Computed values

Q: What does r2SCAN+rVV10 give for a ferroelectric Pca2_1 Hf₀.₅Zr₀.₅O₂(001) film sandwiched between N-terminated TiN(111) electrodes under short-circuit conditions (10 cation layers, ordered alloy, rock-salt TiN pseudomorphic to the film, abrupt, single domain, P = 0 for cubic fluorite, layers numbered from the interface the polarization points away from) (remark: not checked against measurements; an electrode reconstructed)?
A: The out-of-plane component of the cation–anion relative polar displacement for cation layer 2 is 0.34 Å, the out-of-plane component of the cation–anion relative polar displacement for cation layer 3 is 0.34 Å, the out-of-plane component of the cation–anion relative polar displacement for cation layer 4 is 0.35 Å, the out-of-plane component of the cation–anion relative polar displacement for cation layer 5 is 0.35 Å, the out-of-plane component of the cation–anion relative polar displacement for cation layer 6 is 0.35 Å and the out-of-plane component of the cation–anion relative polar displacement for cation layer 7 is 0.35 Å.

Task: estimate the rev-vdW-DF2 with HSE06 band edges result for an As-on-P substitution in ordered Ga₀.₂₅Al₀.₇₅P (P-43m, no. 215) (ordered structure, atoms exchanged with the bulk elements) (remark: not checked against measurements).
Answer: midgap formation energy 0.30 eV and q minimizing the formation energy E_f(q) at EF = Eg/2 above the VBM 0.00 e

Q: What does HSE06 on r2SCAN geometries give for rhombohedral InGaZnO₄ (R3m) with V substituting for 11.1% of the Ga (1.4×10²¹ dopants per cm³) (host crystal with unmixed Ga and Zn layers at its undoped r2SCAN lattice constants, regularly spaced neutral dopants on sites with mirror symmetry only, without spin-orbit effects) (remark: not checked against measurements; another form is close in energy, and other methods may prefer it)?
A: The Ω_cell × rms electron–dopant matrix element Mkk′ for k and k′ 0.73 Å⁻¹ apart at 1.51 eV from the band edge is 73 eV Å³.

Task: estimate the r2SCAN result for an additional Ar atom in a-WSi₂ (in one cell, at the highest saddle of the easiest endless path, with nearby atoms W 2.53, Si 2.72, Si 2.76, W 2.78 Å away, without zero-point energy) (remark: not checked against measurements; for H in metallic glasses such barriers are mostly above the measured ones; a learned potential made the glass).
Answer: activation energy for permeation per atom, referenced to gaseous Ar 8.34 eV

Task: estimate the HSE06 on r2SCAN geometries result for a hydroxyl's O at interstitial H (charge -1; with two electrons trapped on metals) in amorphous Ga-Zn-O with Ga:Zn = 1:5 (remark: such values missed their lab check; a learned potential made the glass; some sites may ionize in a larger cell; most sites include a lasting rearrangement of the glass; most sites are probably less stable than at charge +1).
Answer: size of the quadrupole coupling C_Q of ¹⁷O, mean over the 20 sites where it's bonded to 3 Zn 5.15 MHz

Q: What does CCSD(T)//ωB97X-D3(BJ) give for gas-phase DEA to Zr(iPr)Cl₃ giving ZrCl₃⁻ + the isopropyl radical (remark: not checked against measurements; a ground state's spin is unsure)?
A: The Eth (thermochemical, 0 K) is 1.30 eV.

Q: What does PBEsol give for Mo diffusion along the Σ7 (21-30)[0001] symmetric tilt grain boundary in hcp Ru (remark: the same calculation in r2SCAN missed its lab check)?
A: The segregation energy relative to the most stable site in bulk Ru (negative = favourable) is -0.47 eV.

Task: estimate the binary-encounter-Bethe (BEB) theory on G0W0 levels//ωB97X-D3(BJ) result for gaseous GeCl3(OAc) (name: (acetato)trichlorogermane) (remark: not checked against measurements).
Answer: total electron impact ionisation cross-section at 100 eV 19.5 Å², total electron impact ionisation cross-section at 200 eV 15.6 Å², total electron impact ionisation cross-section at 500 eV 9.19 Å² and total electron impact ionisation cross-section at 1000 eV 5.57 Å²

Q: What does ωB97M-V//ωB97X-D3(BJ) give for the pre-reaction complex of the gas-phase protolysis Al(CH₃)₂Cl + CH₃CH₂OH → Al(CH₃CH₂O)(CH₃)₂ + HCl (multiplicity = 1) (remark: not checked against measurements)?
A: The H_rel (298 K, separated reactants as zero) is -100.1 kJ/mol.

Task: estimate the LDA result for Be-doped polar orthorhombic Hf₀.₅Zr₀.₅O₂ (Pca2₁) with Be on 3.12% of cation sites and charge-compensating vacancies on 1.56% of O sites (in-plane cell vectors of the polar phase's (111) plane scaled by +2% biaxial strain, own orientation of lowest energy, one special quasi-random Zr₁₆Hf₁₅BeO₆₃ cell) (remark: not checked against measurements).
Answer: shortest pseudocubic lattice parameter 5.044 Å, median of the three pseudocubic lattice parameters 5.057 Å and largest of the three pseudocubic cell lengths 5.222 Å

Q: What does collision theory for hard spheres 5 Å across give for the gas-phase oxidative addition of SiH₄ to CoH(PF₃)₃ to form CoH₂(SiH₃)(PF₃)₃ (remark: not checked against measurements; no saddle was found, and the real rate may be far lower; may be far slower at low pressure)?
A: The log10 rate constant (upper bound, cm3 molecule-1 s-1, 100 °C, high-P limit) is -9.4, the log10 rate constant (upper bound, cm3 molecule-1 s-1, 200 °C, high-P limit) is -9.3, the log10 rate constant (upper bound, cm3 molecule-1 s-1, 300 °C, high-P limit) is -9.3 and the log10 rate constant (upper bound, cm3 molecule-1 s-1, 400 °C, high-P limit) is -9.3.

Q: What does ωB97M-V/SMD//B3LYP-D4 give for HF₂⁻-induced cleavage of the Si-C bond of SiF₃-C₆H₅ in water (cluster model of an as-deposited or plasma-treated low-k film) (with 3 extra explicit water molecules and 1 M etchant, via an associative route) (remark: this method missed its lab check; no saddle was found, so a constrained structure stands in for it)?
A: The electronic energy of TS1 (Si–F bond formation) relative to the isolated reactants is -27.8 kJ/mol.